With PBEsol, we obtain for W<sub>3</sub>TiC<sub>2</sub>Si<sub>2</sub> [P3m1] a bulk modulus of 238 GPa.

With PET-OMAD-S (machine-learned potential), we obtain for Ca2MgNBi [P4/mmm] a bulk modulus of 63 GPa.

With optB88-vdW, we obtain for HgSbP [P3m1] a bulk modulus of 18 GPa.

With PBEsol, we obtain for Al<sub>2</sub>ZrO<sub>5</sub> [Cmcm] a bulk modulus of 168 GPa.

With MACE-MPA-0 (machine-learned potential), we obtain for MgBeGe2As4 [I-4] a bulk modulus of 65 GPa.

Calculations on L12 TiIr<sub>3</sub> with PBEsol yield a bulk modulus of 328 GPa.

Calculations on LuTlSe<sub>2</sub> [R-3m] with PBEsol yield a bulk modulus of 47 GPa.

Calculations on ordered Sn<sub>0.25</sub>Ge<sub>0.75</sub>Pb<sub>2</sub> [P3m1] with PET-MAD-S 1.6 (machine-learned potential) yield a bulk modulus of 39 GPa.

With PBEsol, we obtain for Bi3Sb2Te [P-3m1] a bulk modulus of 57 GPa.

With PBEsol, we obtain for ordered Mg<sub>0.5</sub>Hg<sub>0.25</sub>Zn<sub>0.25</sub>Te<sub>0.25</sub>Se<sub>0.75</sub> [Pmm2] a bulk modulus of 49 GPa.

With r2SCAN, we obtain for marcasite iron ditelluride [Pnnm] a bulk modulus of 98 GPa.

Calculations on BiPTe<sub>2</sub>I<sub>2</sub> [Pm] with PET-OMat-S+D3(BJ) (machine-learned potential) yield a bulk modulus of 19 GPa.

Calculations on In2AsSb [R-3m] with PET-OMAD-S (machine-learned potential) yield a bulk modulus of 57 GPa.

Calculations on TaCu2 [I4/mmm] with PBEsol yield a bulk modulus of 184 GPa.

Calculations on ordered GaP<sub>0.5</sub>As<sub>0.25</sub>Sb<sub>0.25</sub> [P3m1] with SG4 yield a bulk modulus of 69 GPa.

Calculations on Cs<sub>4</sub>AuBr<sub>3</sub> [Cmmm] with PET-OMat-S (machine-learned potential) yield a bulk modulus of 10 GPa.